Simulation summary

•N≡Ga2Al dangling bond with an added F, near the interface of SiO2 on polar-face Al0.25Ga0.75N, 1.1 Å into the Al0.25Ga0.75N from interface 2, the N face, (000-1), of Al0.25Ga0.75N against SiO2 | HSE (remark: one site in one model; the passivant doesn't stay bonded at the defect; the defect moves or rebonds away from this site) | total spin magnetization in charge state -2 0.00 Bohr magnetons | shortest bond length of the F atom, to Si, charge state -2 1.743 Å | Q(F) from IAO analysis, charge state -2 -0.53 e
missing nitrogen atom with 2 added fluorine atoms near the interface of Si3N4 with the polar faces of GaN, 1.4 Å into the GaN from interface 1, the Ga face, (0001), of GaN against Si3N4 | HSE (remark: one site in one model; the defect moves or rebonds away from this site) | total spin magnetization in charge state +1 0.00 Bohr magnetons
C on O's site with added H near the interface of amorphous Al2O3 on amorphous InGa3Zn2O8, 1.8 Å into the amorphous InGa3Zn2O8 from interface 1 | HSE (remark: one site in one model) | total spin magnetization in charge state 0 1 Bohr magnetons | max. Hirshfeld spin per atom (C, q = 0) 0.58 Bohr magnetons
Si dangling bond (backed by three O) with B in place of the Si near the interface of SiO2 on Si(001) (model 2), 2.6 Å into the amorphous SiO2 from interface 1 | HSE (remark: one site in one model) | total spin magnetization in charge state 0 0.00 Bohr magnetons | shortest bond length of the B atom, to O, charge state 0 1.354 Å | Q(B) from IAO analysis, charge state 0 0.70 e